Compound & System & Theory & Remark & Result \\
\hline
bare, unpassivated (100) TiN & N atom (bonded to C and N, and to Ti of the surface) of intact adsorbed 1,2,4-triazole, 0.86 nm⁻² coverage & r²SCAN+rVV10 & - & bond length N-C 1.33 Å; bond length N-N 1.35 Å; bond length N-Ti (to the surface) 2.24 Å; height above the adsorbate-free surface's top heavy atom 2.2 Å \\
amorphous Al$_{2}$O$_{3}$ with a surface OH density of 7.2 nm⁻² & N atom (bonded to 2 C and Si, and to Al of the surface) of intact adsorbed SiMe3(NMe2), 0.90 nm⁻² coverage & r²SCAN+rVV10 & one small patch, and a learned potential made the glass; the surface is metastable, as it has a lower form & bond length N-C 1.49 Å; bond length N-Si 1.84 Å; bond length N-Al (to the surface) 2.12 Å; height above the adsorbate-free surface's top heavy atom 0.2 Å \\
dehydrated amorphous SiO$_{2}$ with strained, exposed Si sites and 1.4 free OH/nm² & N atom (in C3H8N; bonded to 2 C, and to Si of the surface; accepting an H bond from O) of reacted Hf(NEtMe)4 (split into C6H16HfN2 (on O and Si) and 2 × C3H8N (on Si)), 0.69 nm⁻² coverage & r²SCAN+rVV10 & one small patch, and a learned potential made the glass; the surface is metastable, as it has a lower form; other products may be lower & bond length N-C 1.47 Å; bond length N-Si (to the surface) 1.75 Å; hydrogen-bond length from H to its acceptor (accepted from O) 1.76 Å; height above the adsorbate-free surface's top heavy atom -0.2 Å \\
adsorbate-free W(110) & N atom (in C6H18HfN3; bonded to 2 C and Hf) of the adsorbed product of the step Hf(NMe2)4 → Hf(NMe2)3* + NMe2*, 0.88 nm⁻² coverage & r²SCAN+rVV10 & the product may have lower forms & bond length N-C 1.45 Å; bond length N-Hf 2.05 Å; height above the adsorbate-free surface's top heavy atom 4.1 Å \\
hydroxylated monoclinic HfO$_{2}$(-111) surface (2.3 terminal OH/nm², 2.3 bridging OH/nm²) & N atom (bonded to 2 C and Hf, and to Hf of the surface; one of 2 alike) of intact adsorbed Hf(NMe2)4, 0.76 nm⁻² coverage & r²SCAN+rVV10 & at best metastable, as a reacted form is lower & bond length N-C 1.48 Å; bond length N-Hf 2.33 Å; bond length N-Hf (to the surface) 2.38 Å; height above the adsorbate-free surface's top heavy atom 0.9 Å \\
pristine p(2×2)-reconstructed Si(100) with buckled dimers & N atom (in C9H17HfN2; bonded to 2 C and Hf, and to Si of the surface) of the adsorbed product of the step HfCp(NMe2)3 → Hf(C5H5)(NMe2)2* + NMe2*, 0.85 nm⁻² coverage & r²SCAN+rVV10 & the product may have lower forms & bond length N-C 1.48 Å; bond length N-Hf 2.30 Å; bond length N-Si (to the surface) 1.87 Å; height above the adsorbate-free surface's top heavy atom 1.4 Å \\
OH-covered 4H-SiC (0001) face (one OH per topmost silicon atom) & N atom (in C6H18HfN3; bonded to 2 C and Hf; accepting an H bond from O; one of 3 alike) of the adsorbed product of the step O-H* + Hf(NMe2)4 → O-Hf(NMe2)3* + HNMe2, 1.02 nm⁻² coverage & r²SCAN+rVV10 & an idealized termination; the product may have lower forms & bond length N-C 1.45 Å; bond length N-Hf 2.07 Å; hydrogen-bond length from H to its acceptor (accepted from O) 2.16 Å; height above the adsorbate-free surface's top heavy atom 2.5 Å \\
adsorbate-free Ru(0001) & N atom (in C2H6N; bonded to 2 C, and to 2 Ru of the surface) of the adsorbed product of the step Ti(NMe2)4 → Ti(NMe2)3* + NMe2*, 0.99 nm⁻² coverage & r²SCAN+rVV10 & the product may have lower forms & bond length N-C 1.46 Å; shortest bond length N-Ru (to the surface) 2.11 Å; longest bond length N-Ru (to the surface) 2.21 Å; height above the adsorbate-free surface's top heavy atom 1.8 Å \\
adsorbate-free Ir(111) & N atom (in C9H17N2Zr; bonded to 2 C and Zr, and to Ir of the surface; one of 2 alike) of reacted ZrCp(NMe2)3 (split into C9H17N2Zr (on Ir) and C2H6N (on Ir)), 0.98 nm⁻² coverage & r²SCAN+rVV10 & other products may be lower & bond length N-C 1.47 Å; bond length N-Zr 2.19 Å; bond length N-Ir (to the surface) 2.18 Å; height above the adsorbate-free surface's top heavy atom 2.3 Å \\
bare Mo(110) & N atom (in C6H18HfN3; bonded to 2 C and Hf, and to Mo of the surface; one of 2 alike) of the adsorbed product of the step Hf(NMe2)4 → Hf(NMe2)3* + NMe2*, coverage 0.89 per nm² & r²SCAN+rVV10 & the product may have lower forms & bond length N-C 1.47 Å; bond length N-Hf 2.16 Å; bond length N-Mo (to the surface) 2.28 Å; height above the adsorbate-free surface's top heavy atom 2.4 Å \\
bare, unpassivated (110) InP & N atom (in C6H18HfN3; bonded to 2 C and Hf, and to In of the surface) of the adsorbed product of the step Hf(NMe2)4 → Hf(NMe2)3* + NMe2*, 0.68 nm⁻² coverage & r²SCAN+rVV10 & the product may have lower forms & bond length N-C 1.48 Å; bond length N-Hf 2.18 Å; bond length N-In (to the surface) 2.39 Å; height above the adsorbate-free surface's top heavy atom 1.7 Å \\
bare, unpassivated (10-10) GaN & N atom (in C4H12NSi; bonded to 2 C and Si, and to Ga of the surface) of reacted SiMe3(NMe2) (split into C4H12NSi (on Ga and N) and CH3 (on Ga)), 1.01 nm⁻² coverage & r²SCAN+rVV10 & other products may be lower & bond length N-C 1.49 Å; bond length N-Si 1.86 Å; bond length N-Ga (to the surface) 2.07 Å; height above the adsorbate-free surface's top heavy atom 1.8 Å \\
amorphous InGaZnO$_{4}$ with a surface OH density of 6.9 nm⁻² & N atom (in C6H17N2OZr; bonded to 2 C and Zr) of the adsorbed product of the step O-Zr(NEtMe)3* + H2O → O-Zr(NEtMe)2(OH)* + HNEtMe (earlier: Zr(NEtMe)4 binds at O-H and loses NEtMe as HNEtMe), 0.86 nm⁻² coverage & r²SCAN+rVV10 & one small patch, and a learned potential made the glass; the surface is metastable, as it has a lower form; the product may have lower forms & bond length N-C 1.45 Å; bond length N-Zr 2.04 Å; height above the adsorbate-free surface's top heavy atom 1.4 Å \\
bare, unpassivated (110) RuAl & N atom (bonded to 2 C and Al, and to Ru of the surface; one of 2 alike) of intact adsorbed Al(NMe2)3, 1.00 nm⁻² coverage & r²SCAN+rVV10 & - & bond length N-C 1.47 Å; bond length N-Al 1.92 Å; bond length N-Ru (to the surface) 2.28 Å; height above the adsorbate-free surface's top heavy atom 2.5 Å \\
pristine p(2×2)-reconstructed Ge(100) with buckled dimers & N atom (in C2H6N; bonded to 2 C, and to Ge of the surface) of the adsorbed product of the step Hf(NMe2)4 → Hf(NMe2)3* + NMe2*, 0.78 nm⁻² coverage & r²SCAN+rVV10 & the product may have lower forms & bond length N-C 1.45 Å; bond length N-Ge (to the surface) 1.88 Å; height above the adsorbate-free surface's top heavy atom 1.3 Å \\
bare wurtzite ZnO(10-10) & N atom (in C9H24HfN3; bonded to 2 C and Hf, and to Zn of the surface; one of 2 alike) of the adsorbed product of the step Hf(NEtMe)4 → Hf(NEtMe)3* + NEtMe*, coverage 0.75 per nm² & r²SCAN+rVV10 & the product may have lower forms & bond length N-C 1.48 Å; bond length N-Hf 2.28 Å; bond length N-Zn (to the surface) 2.04 Å; height above the adsorbate-free surface's top heavy atom 1.8 Å \\
surface-hydroxylated m-ZrO$_{2}$(-111) (4.5 OH_br/nm²) & N atom (in C4H12NSi; bonded to 2 C and Si, and to Zr of the surface) of the adsorbed product of the step O-H* + SiH2(NEt2)2 → O-SiH2(NEt2)* + HNEt2, 0.75 nm⁻² coverage & r²SCAN+rVV10 & the product may have lower forms & bond length N-C 1.48 Å; bond length N-Si 1.76 Å; bond length N-Zr (to the surface) 2.75 Å; height above the adsorbate-free surface's top heavy atom 1.4 Å \\
adsorbate-free Cu(111) & N atom (bonded to 2 C, and to Cu of the surface) of intact adsorbed pyridine, 1.14 nm⁻² coverage & r²SCAN+rVV10 & - & bond length N-C 1.34 Å; bond length N-Cu (to the surface) 2.06 Å; height above the adsorbate-free surface's top heavy atom 2.2 Å \\